First-principles data

Compound  Space group  Theory  Result
Y2PtAu3Ga4  P-4m2, No. 115  DFT-r2SCAN  4s-projected electron count per Ga site in the occupied bands 1.2; centre of gravity of the occupied Ga 4s states with respect to the Fermi energy -7.04 eV; 4p-projected electron count per Ga site in the occupied bands 2.4; centre of gravity of the occupied Ga 4p states with respect to the Fermi energy -3.51 eV
HgMnSe2  R-3m, No. 166  r²SCAN+rVV10  5d-projected electron count per Hg site in the occupied bands 10; centre of gravity of the occupied Hg 5d states with respect to the Fermi energy -5.77 eV; 3d-projected electron count per Mn site in the occupied bands 5.3; centre of gravity of the occupied Mn 3d states with respect to the Fermi energy -3.66 eV; 4p-projected electron count per Se site in the occupied bands 4.6; centre of gravity of the occupied Se 4p states with respect to the Fermi energy -3.35 eV
BaZnGa3  I4mm, No. 107  DFT-r2SCAN  4p-projected electron count per Ga site in the occupied bands 2.5; centre of gravity of the occupied Ga 4p states with respect to the Fermi energy -2.81 eV
Ni2Pt3Zn  P4/mmm, No. 123  DFT-r2SCAN  3d-projected electron count per Ni site in the occupied bands 8.7; centre of gravity of the occupied Ni 3d states with respect to the Fermi energy -2.03 eV; 5d-projected electron count per Pt site in the occupied bands 9.1; centre of gravity of the occupied Pt 5d states with respect to the Fermi energy -3.56 eV; 3d-projected electron count per Zn site in the occupied bands 10; centre of gravity of the occupied Zn 3d states with respect to the Fermi energy -7.42 eV
K2AgAuO4  Amm2, No. 38  DFT-r2SCAN  3p-projected electron count per K site in the occupied bands 6.0; potassium 3p band centre (filled states only, valence band top at zero) -12.31 eV; 4d-projected electron count per Ag site in the occupied bands 9.0; silver 4d band centre (filled states only, valence band top at zero) -4.54 eV; 5d-projected electron count per Au site in the occupied bands 8.8; gold 5d band centre (filled states only, valence band top at zero) -3.87 eV
Zr6RhGe2  P-62m, No. 189  DFT-r2SCAN  4p-projected electron count per Ge site in the occupied bands 3.1; centre of gravity of the occupied Ge 4p states with respect to the Fermi energy -2.62 eV
CaRu2AsP  I4mm, No. 107  DFT-r2SCAN  4d-projected electron count per Ru site in the occupied bands 7.5; centre of gravity of the occupied Ru 4d states with respect to the Fermi energy -2.89 eV; 4s-projected electron count per As site in the occupied bands 1.6; centre of gravity of the occupied As 4s states with respect to the Fermi energy -12.25 eV; 4p-projected electron count per As site in the occupied bands 3.6; centre of gravity of the occupied As 4p states with respect to the Fermi energy -4.73 eV
Cs2V5O13  I4mm, No. 107  r²SCAN+U  5p-projected electron count per Cs site in the occupied bands 6.0; cesium 5p band centre (filled states only, valence band top at zero) -7.25 eV; 3d-projected electron count per V site in the occupied bands 2.9; vanadium 3d band centre (filled states only, valence band top at zero) -4.57 eV; 2p-projected electron count per O site in the occupied bands 4.8; oxygen 2p band centre (filled states only, valence band top at zero) -3.78 eV
Be3(AsO4)2  C2/c  DFT-r2SCAN  4s-projected electron count per As site in the occupied bands 0.6; arsenic 4s band centre (filled states only, valence band top at zero) -8.66 eV; 4p-projected electron count per As site in the occupied bands 1.2; arsenic 4p band centre (filled states only, valence band top at zero) -4.79 eV; 2p-projected electron count per O site in the occupied bands 5.0; oxygen 2p band centre (filled states only, valence band top at zero) -2.50 eV
La2Ag2Sn3  Cmcm  DFT-r2SCAN  5d-projected electron count per La site in the occupied bands 2.2; centre of gravity of the occupied La 5d states with respect to the Fermi energy -2.26 eV; 4f-projected electron count per La site in the occupied bands 0.1; centre of gravity of the occupied La 4f states with respect to the Fermi energy -1.70 eV; 4d-projected electron count per Ag site in the occupied bands 9.8; centre of gravity of the occupied Ag 4d states with respect to the Fermi energy -5.30 eV
KZn(O2)Cl3  P2_1/c, No. 14  r²SCAN+rVV10  3p-projected electron count per K site in the occupied bands 6.0; potassium 3p band centre (filled states only, valence band top at zero) -11.24 eV; 3d-projected electron count per Zn site in the occupied bands 10; zinc 3d band centre (filled states only, valence band top at zero) -4.89 eV; 3p-projected electron count per Cl site in the occupied bands 5.7; chlorine 3p band centre (filled states only, valence band top at zero) -1.23 eV
C28H22Cl4O4  P-1  r²SCAN+rVV10  2p-projected electron count per C site in the occupied bands 2.7; carbon 2p band centre (filled states only, valence band top at zero) -5.36 eV; 1s-projected electron count per H site in the occupied bands 0.6; hydrogen 1s band centre (filled states only, valence band top at zero) -5.76 eV; 2p-projected electron count per O site in the occupied bands 4.6; oxygen 2p band centre (filled states only, valence band top at zero) -4.51 eV
Ba5Ag6  Cmmm  DFT-r2SCAN  5p-projected electron count per Ba site in the occupied bands 6.0; centre of gravity of the occupied Ba 5p states with respect to the Fermi energy -14.42 eV; 4d-projected electron count per Ag site in the occupied bands 9.9; centre of gravity of the occupied Ag 4d states with respect to the Fermi energy -4.92 eV
CoNiRh4Ga2  P4/mmm  DFT-r2SCAN  3d-projected electron count per Co site in the occupied bands 7.6; centre of gravity of the occupied Co 3d states with respect to the Fermi energy -2.16 eV; 3d-projected electron count per Ni site in the occupied bands 8.6; centre of gravity of the occupied Ni 3d states with respect to the Fermi energy -2.58 eV; 4d-projected electron count per Rh site in the occupied bands 8.4; centre of gravity of the occupied Rh 4d states with respect to the Fermi energy -2.75 eV
Mn2Sb3  R-3c, No. 167  DFT-r2SCAN  3d-projected electron count per Mn site in the occupied bands 5.6; centre of gravity of the occupied Mn 3d states with respect to the Fermi energy -3.15 eV; 5s-projected electron count per Sb site in the occupied bands 1.8; centre of gravity of the occupied Sb 5s states with respect to the Fermi energy -9.42 eV; 5p-projected electron count per Sb site in the occupied bands 3.6; centre of gravity of the occupied Sb 5p states with respect to the Fermi energy -2.90 eV
Ba3Pd4Bi4  Immm, No. 71  r²SCAN+rVV10  6p-projected electron count per Bi site in the occupied bands 3.9; centre of gravity of the occupied Bi 6p states with respect to the Fermi energy -2.54 eV
Ca2Ag3AuGa4  P-4m2, No. 115  DFT-r2SCAN  4d-projected electron count per Ag site in the occupied bands 9.7; centre of gravity of the occupied Ag 4d states with respect to the Fermi energy -5.44 eV; 5d-projected electron count per Au site in the occupied bands 9.6; centre of gravity of the occupied Au 5d states with respect to the Fermi energy -5.04 eV; 4s-projected electron count per Ga site in the occupied bands 1.4; centre of gravity of the occupied Ga 4s states with respect to the Fermi energy -6.36 eV
LiMg4Ru2H13  P63/mmc  DFT-r2SCAN  4d-projected electron count per Ru site in the occupied bands 7.9; ruthenium 4d band centre (filled states only, valence band top at zero) -1.29 eV; 1s-projected electron count per H site in the occupied bands 1.4; hydrogen 1s band centre (filled states only, valence band top at zero) -3.01 eV
MnPd5Au2  I4/mmm  DFT-r2SCAN  3d-projected electron count per Mn site in the occupied bands 5.4; centre of gravity of the occupied Mn 3d states with respect to the Fermi energy -3.22 eV; 4d-projected electron count per Pd site in the occupied bands 9.4; centre of gravity of the occupied Pd 4d states with respect to the Fermi energy -2.36 eV; 5d-projected electron count per Au site in the occupied bands 9.7; centre of gravity of the occupied Au 5d states with respect to the Fermi energy -4.32 eV
Nb4SnC2S  P-6m2, No. 187  DFT-r2SCAN  4d-projected electron count per Nb site in the occupied bands 4.1; centre of gravity of the occupied Nb 4d states with respect to the Fermi energy -3.74 eV; 5s-projected electron count per Sn site in the occupied bands 1.4; centre of gravity of the occupied Sn 5s states with respect to the Fermi energy -8.01 eV; 5p-projected electron count per Sn site in the occupied bands 2.7; centre of gravity of the occupied Sn 5p states with respect to the Fermi energy -3.61 eV
TlAgYCl5  C2/c  r²SCAN+rVV10  6s-projected electron count per Tl site in the occupied bands 2.0; thallium 6s band centre (filled states only, valence band top at zero) -3.22 eV; 6p-projected electron count per Tl site in the occupied bands 0.7; 4d-projected electron count per Ag site in the occupied bands 9.9; silver 4d band centre (filled states only, valence band top at zero) -1.68 eV; 4d-projected electron count per Y site in the occupied bands 1.6
C26H36B10O8  P-1  r²SCAN+rVV10  2p-projected electron count per O site in the occupied bands 4.5; oxygen 2p band centre (filled states only, valence band top at zero) -3.22 eV
CrTiWO6  P4_2nm, No. 102  r²SCAN+U  3d-projected electron count per Cr site in the occupied bands 4.0; chromium 3d band centre (filled states only, valence band top at zero) -2.81 eV; 3d-projected electron count per Ti site in the occupied bands 1.8; titanium 3d band centre (filled states only, valence band top at zero) -4.84 eV; 5d-projected electron count per W site in the occupied bands 3.2; tungsten 5d band centre (filled states only, valence band top at zero) -4.81 eV
FePdPtZn  I-4m2, No. 119  DFT-r2SCAN  3d-projected electron count per Zn site in the occupied bands 10; centre of gravity of the occupied Zn 3d states with respect to the Fermi energy -7.63 eV